DFT results

[B2GP-PLYP-D3(BJ)//ωB97X-D3(BJ)] gas-phase dissociation Ta(NtBu)Br2 → TaBr2 + NtBu (remark: not checked against measurements; a ground state's spin is unsure): bond strength (BDE, 0 K) = 6.56 eV
[HSE06] stack of monoclinic HfO2(010) between Mo(110) electrodes with 5.6 more O per nm², at interface 1 (remark: one small model of the interface; this method failed its lab check): n-type Schottky barrier height (metal Fermi level to oxide CBM) = 1.72 eV
[r²SCAN ΔSCF on r²SCAN+rVV10 geometries] amorphous SiO2 with 4.1 OH per nm², N atom (bonded to 2 C and Zr, and to Si of the surface) of intact adsorbed Zr(NMe2)4, coverage 0.69 per nm² (remark: its lab check passed, but had no case like this; one small patch, and a learned potential made the glass; the surface is metastable, as it has a lower form; at best metastable, as a reacted form is lower): N 1s BE (vs. E_vac of the adsorbate-free surface, one-point calibration to experiment) = 403.71 eV
[r2SCAN] Cl substituting for Al at the RuAl(110)/N-terminated TiN(111) coincidence interface, Γ = 1/1.64 atoms/nm², 13:21 interface supercell, twisted by 11.3°, TiN lattice strained 1.7% and -1.2% (remark: this method missed its lab check; an idealized interface, with no sites tried inside the TiN; the host has moments that may be an artifact; may not be fully relaxed): Rice-Wang embrittlement energy per solute atom, signed negative for embrittlers and positive for cohesion enhancers, solute ending up on the TiN fracture surface = -1.82 eV, solute-induced change in the work of separation per unit area, with the solute left on the TiN fracture surface = -0.18 J m-2
[r2SCAN] wurtzite zinc monoxide (space group P63mc), H_i-S_O pair, in the q = +1 charge state: ⟨q_Bader⟩ over 2 Zn atoms at 3.5 Å from the defect centre = 1.28 e, ⟨q_Bader⟩ over 2 O atoms at 3.7 Å from the defect centre = -1.28 e, net atomic charge from Bader analysis for one Zn atom 4.2 Å from the center of the defect = 1.26 e
[HSE06] InGaZnO4 (indium gallium zinc oxide) (space group P2/m), Va_O-Va_O pair, ordered cations, at the O sites with nearest neighbours 3 In + 1 Zn (d_avg = 2.12 Å) and 3 In + 1 Zn (d_avg = 2.12 Å), spin moment 1 μB in the +1 charge state and 0 μB in the 0 charge state, with the 0 state in a metastable geometry (remark: one charge is never the lowest (negative U); such energies were too low in their lab check): vertical photoionization energy for electron emission from charge state 0 = 1.19 eV, vertical photoluminescence energy for hole capture at charge 0 = 1.83 eV
[LAK on r²SCAN geometries] a-InGaZnO (In:Ga:Zn = 1:4:1), O atom (bonded to 4 Ga; 3.52 Å from the defect) at an O vacancy holding two H (charge 0; as two H on metals; the missing O was bonded to 3 Ga; nearest metals Ga at 1.8 Å, Ga at 2.0 Å, Ga at 2.4 Å, Ga at 2.8 Å and Zn at 3.2 Å) (remark: such values missed their lab check; a learned potential made the glass): oxygen-17 quadrupolar coupling C_Q = 3.15 MHz
[PBEsol] CuAl (space group C2/m), Cu on Al's site paired with one Al vacancy, cell with β = 125° (remark: not checked against measurements; its lowest form is Cu vacancy plus 2 × Cu on Al's site): binding energy (Cu vacancy and 2 × Cu on Al's site, energy cost of separating the pair) = -0.09 eV
[harmonic transition-state theory on r²SCAN+rVV10//rev-vdW-DF2] conversion of surface-bound MoO2Br2 and Si(CH3)3 into surface-bound MoO2Br and SiBr(CH3)3 on Mo(110) (remark: the same calculation in rev-vdW-DF2 missed its lab check on barriers; the saddle is only one stage's, and another may be higher; DFT didn't follow the whole path): log10 k_fwd (s⁻¹ per site, unit coverages) at 200 °C = -13.8, log10 k_fwd (s⁻¹ per site, unit coverages) at 300 °C = -8.9, log10 k_fwd (s⁻¹ per site, unit coverages) at 400 °C = -5.4, log10 kb (s⁻¹ per site, unit coverages) at 300 °C = 4.7
[HSE06] HfZrO4 (space group Pc), Ti on Hf's site, polar orthorhombic phase, Hf and Zr in alternate (001) planes, charge +1, spin 1/2, about C1 symmetry, nucleus: Hf with 7 O at 2.09 to 2.24 Å, 2.13 Å from the atom with the most spin (remark: hardly checked against measurements for such a metal; a lower, rearranged state exists; the isotropic part lacks core polarization): smallest-magnitude principal value of the ¹⁷⁷Hf hyperfine tensor = -16.4 MHz, intermediate-magnitude principal value of the ¹⁷⁷Hf hyperfine tensor = -16.6 MHz, ¹⁷⁷Hf HFC principal value Aii (greatest in magnitude) = -18.0 MHz
[rev-vdW-DF2 on r²SCAN+rVV10 geometries] hydrogenated amorphous carbon (a-C:H) with 36% H (modelled as C96H54), one N2 molecule, at one cell's bottleneck, in a ring of 25 C atoms, centred 1.52 Å from the nearest atom of the undisturbed glass, closest contact N to H 2.10 Å (remark: not checked against measurements; the glass is a bond-switching model; for the intact gas, which may also react with the glass): permeation activation energy EP (maximum along the most favorable pathway through the glass, measured from the free gas) = 1.87 eV, diffusion barrier (highest point on the lowest-barrier path through the glass, relative to the lowest-energy site) = 1.61 eV
[PBEsol] Ag at the coincidence-site interface joining Cu(001) to TiN(001), Γ = 1/0.83 atoms/nm², 13:9 interface supercell, twisted by 33.7°, TiN lattice strained 1.5% and 1.5% (remark: not checked against measurements; an idealized interface, with no sites tried inside the TiN): energy change on moving the solute from a substitutional site in bulk Cu to the most stable segregation site = -0.59 eV
[r²SCAN+rVV10//rev-vdW-DF2] the reaction SiCl3CH3* → SiCl2CH3* + Cl* on Si-terminated TiSi(210) (axes b < c < a) (remark: not checked against measurements): reaction energy for separately adsorbed reactants and products = -1.27 eV
[HSE06 on r²SCAN+rVV10 geometries] layered hexagonal Zn0.67Mg0.33O with Ti donors on 2.08% of the cation sublattice and compensating metal-site vacancies on 2.08% of it, flat layers imposed, fully relaxed Zn30Mg16TiO48 supercell, one special quasi-random structure (remark: not checked against measurements): energy difference from the wurtzite phase, E − E_wurtzite = 42.1 meV per formula unit
[r²SCAN + T-matrix and Boltzmann transport] bixbyite diindium trioxide, Pt_In center, In site with S6 symmetry, charge state +1, free-carrier scattering neglected, defect concentration 1 × 10²⁰ cm⁻³ (remark: this method missed its lab check on dopants that give free carriers; the defect's scattering is probably a little low): average rate of phonon scattering by defects at 0.5 THz from bond-stiffness changes alone = 0.018 ns⁻¹, average rate of phonon scattering by defects at 1 THz from bond-stiffness changes alone = 0.24 ns⁻¹, average rate of phonon scattering by defects at 1.5 THz from bond-stiffness changes alone = 1.1 ns⁻¹, average rate of phonon scattering by defects at 2 THz from bond-stiffness changes alone = 3.2 ns⁻¹, average rate of phonon scattering by defects at 3 THz from bond-stiffness changes alone = 21 ns⁻¹, average rate of phonon scattering by defects at 4 THz from bond-stiffness changes alone = 33 ns⁻¹
[r²SCAN+rVV10//rev-vdW-DF2] elementary step COOH* + * → CO* + OH* on tetragonal WSi2(112) with Si termination (remark: the same calculation in rev-vdW-DF2 missed its lab check): activation energy from the adsorbed reactant = 0.92 eV
[r²SCAN-D4/SMD//B3LYP-D4] the aqueous cleavage of the Si-O bond of Si(OH)2F-OSi(OH)3 (a cluster model of SiO2) by water (helped by NH3), 3 further explicit waters, etchant at 1 mol/L, associative path (remark: this method missed its lab check; the change with temperature is unreliable): log10(k_Eyring/s⁻¹) per bond at 80 °C with 1 mol/L etchant = 6.1
[PBEsol + non-self-consistent spin-orbit coupling on rescaled r²SCAN geometries] TaN (space group P-6m2), free-standing 1.3 nm thick (0001) film, 9 atomic layers, both faces Ta-terminated, 300 K, current along [11-20] (remark: not checked against measurements; functionals differ widely on its moments): ballistic conductance per unit width = 8.18 G₀/nm, ballistic electrical conductance divided by cross-section area = 0.490 ×10¹⁵ S/m², ballistic G/A as a fraction of the bulk value = 25.8, relative conductivity σ/σ_bulk (constant-τ approximation, same τ for both) = 25.2
[CCSD(T) with measured sublimation enthalpies and rev-vdW-DF2's formation energy of the solid] reaction 2 Al(C2H5)3(g) + 1/2 [RhCl3]2(g) → RhAl(s) + AlCl3(g) + 3 C2H4(g) + 3 C2H6(g): heat of reaction at 298 K (ΔH) = -7.51 eV
[PBE0-D3(BJ) on r²SCAN+rVV10 geometries] ZrSiO4 in non-crystalline form, reaction Zr-O + H2O → Zr-OH + H-O of one molecule with one Zr-O bond, single representative site, r(Zr–O) = 2.23 Å, 7 O on the attacked Zr, 4 Zr on the leaving O, angles to the bond 97°/109°/140° (remark: barely checked against measurements; a learned potential made the glass; other bonds change too; probably about 0.2 eV too low, to judge by coupled cluster on molecules; the search is unsure in glasses with a metal; includes the molecule's move from another atom, where it may react more easily; the attacked bond doesn't fully break): activation energy relative to the molecule's lowest-energy state next to the bond = 1.84 eV
[transition-state theory on HSE06-D3(BJ)//r²SCAN+rVV10] amorphous TiO2 surface with an OH density of 4.1 nm⁻², reaction O-H* + Ru(EtCp)2 → O-Ru(EtCp)* + EtCpH (Ru(EtCp)2 = bis(ethylcyclopentadienyl)ruthenium) at a full inhibitor layer of aniline (bound by aniline + OH* → C6H6N* + H2O; 2.7 per nm²), less one molecule per cell,, lateral cell area 1.46 nm², under 10 Pa of gas (remark: not checked against measurements; an unconfirmed saddle; one patch of a glass that a learned potential made; the separated products may be too high; with estimated vibrations): log₁₀ of the net reaction rate per surface site (s⁻¹) at 150 °C, side reactions ignored = -12.6, log₁₀ of the net reaction rate per surface site (s⁻¹) at 250 °C, side reactions ignored = -10.1, log₁₀ of the net reaction rate per surface site (s⁻¹) at 350 °C, side reactions ignored = -8.5
[rev-vdW-DF2] interstitial O in the Cu(111) subsurface, 2.0 O/nm², most stable site at a depth of 2.15–4.3 Å: height h of O above the top atoms of the bare surface = -3.03 Å, O–Cu NN distance = 1.98 Å, q_Bader(O) = -1.08 e
[ωB97M-V//ωB97X-D3(BJ)] gaseous HfCl(OH)3, name: chlorotrihydroxohafnium (remark: not checked against measurements): vertical ionisation energy (VIE) = 11.15 eV, ionization energy (adiabatic) = 10.62 eV
[transition-state theory on rev-vdW-DF2//r²SCAN+rVV10] Re(0001) with a terrace F density of 3.8 per nm², etch step *ReF + *F → ReF2(g) (the Re is an adatom, and takes F from the terrace), A = 1.05 nm² per surface cell (remark: not checked against measurements; the products lie above the transition state): log10 of the first-order rate constant k (s⁻¹) for crossing the barrier at 25 °C = 4.4, log10 of the first-order rate constant k (s⁻¹) for crossing the barrier at 250 °C = 8.1, log10 of the first-order rate constant k (s⁻¹) for crossing the barrier at 600 °C = 10.0